{"formula": "Hf3TiS4Se4", "sg": "P-3m1", "xc": "HSE06+D3(BJ)", "theoretical largest gap near E_F [eV]": 0.528, "theoretical energy gap between occupied and unoccupied states [eV]": 0.528}
{"formula": "CdZn7Te8", "sg": "P3m1, no. 156", "case": "neutral vacancy on the tellurium sublattice (site 4 of 8), simulation box of 48 atoms", "xc": "HISS", "theoretical largest gap near E_F [eV]": 2.149, "theoretical energy gap between occupied and unoccupied states [eV]": 2.149}